Formula & Space group & Case & Functional & Remark & net spin moment [μ_B/atom] \\
\hline
tetragonal FePd6Au & P4/mmm & using the FePd6Ni cell parameters & DFT-PBEsol & - & 0.58 \\
cubic CrAu3 & Pm-3m & +2% equibiaxial strain in (001), other strain components zero & TM & - & 1.13 \\
monoclinic SrVO3 & P21/m & - & BEEF-vdW & - & 0.20 \\
RbCr5S8 & C2/m & +1.5% biaxial strain in the (001) plane & DFT-r2SCAN & - & 1.07 \\
rhombohedral Ba6Ni5O15 & R32 & at 6 gigapascals & DFT-r2SCAN & - & 0.08 \\
monoclinic GdNbSe4 & C2/c & - & DFT-r2SCAN & - & 1.17 \\
TiFe3Cd2 & P4/mmm & - & DFT-PBEsol & - & 0.88 \\
tetragonal HfFe6Ir & P4/mmm & using the VFe6Ir cell parameters & DFT-PBEsol & - & 1.60 \\
rhombohedral Ru5Al2 & R-3m & - & DFT-PBEsol & - & 0.24 \\
monoclinic GeCu2O4 & C2/c & ε_biax = -0.5% in the (110) plane & DFT-PBEsol & doubtful: it relaxed to a cell whose proportions differ from the given one's by over 8% & 0.00 \\
BaCaMn4As4 & Pm & - & DFT-r2SCAN & not the ground state & 1.71 \\
Ti3VO8 & Immm & - & DFT-r2SCAN & - & 0.08 \\